{"formula": "PbRuO3", "sg": "P21/m", "xc": "GGA-PBEsol", "remark": "doubtful: it includes the strain energy of another functional's geometry", "formation energy [eV atom⁻¹]": -1.0}
{"formula": "Ba2InTe4", "sg": "P21/m", "xc": "SCAN+rVV10", "remark": "doubtful: it includes the strain energy of another functional's geometry", "formation energy [eV atom⁻¹]": -1.3}
{"formula": "Mo6Nb3W", "sg": "P21/m", "xc": "GGA-PBEsol", "formation energy [eV atom⁻¹]": -0.1}
{"formula": "Al2CdSc", "sg": "I4/mmm", "xc": "GGA-PBEsol", "formation energy [eV atom⁻¹]": -0.3}
{"formula": "AgS2Y", "sg": "P3m1", "xc": "vdW-DF3-opt1", "remark": "doubtful: it includes the strain energy of another functional's geometry", "formation energy [eV atom⁻¹]": -1.5}
{"formula": "CoMo2Ni", "sg": "I4/mmm", "xc": "r²SCAN", "formation energy [eV atom⁻¹]": 0.1}
{"formula": "CuSc2Se", "sg": "Cmcm", "xc": "r²SCAN", "formation energy [eV atom⁻¹]": -1.1}
{"formula": "Pb5SnSe6", "sg": "P2/m", "xc": "GGA-PBEsol", "formation energy [eV atom⁻¹]": -0.5}
{"formula": "MgNi6Ti5", "sg": "Immm", "xc": "MACE-MPA-0 (machine-learned potential)", "formation energy [eV atom⁻¹]": -0.4}
{"formula": "Sb2S3", "sg": "P21/m", "xc": "SevenNet-l3i5+D3(BJ) (machine-learned potential)", "formation energy [eV atom⁻¹]": -0.3, "experiment": "Sb2S3 (Pnma): formation enthalpy -36 kcal/mol (298 K)"}
{"formula": "Ag6O8SSi", "sg": "I41/amd", "xc": "HSE06", "remark": "doubtful: it includes the strain energy of another functional's geometry", "formation energy [eV atom⁻¹]": -1.0}
{"formula": "Ca2Mg3La", "sg": "P4/mmm", "xc": "GGA-PBEsol", "formation energy [eV atom⁻¹]": -0.1}
{"formula": "Ba3Sr2SnS6", "sg": "C2", "xc": "SOGGA", "formation energy [eV atom⁻¹]": -1.8}
{"formula": "Fe6Ga4Ge5Si3", "sg": "Amm2", "xc": "GGA-PBEsol", "formation energy [eV atom⁻¹]": -0.3}
{"formula": "Cl3CoK", "sg": "P63/mmc", "xc": "MACE-MPA-0 (machine-learned potential)", "formation energy [eV atom⁻¹]": -1.3}
{"formula": "CdHg6PbSe8", "sg": "Pm", "xc": "SevenNet-0+D3(BJ) (machine-learned potential)", "formation energy [eV atom⁻¹]": -0.2}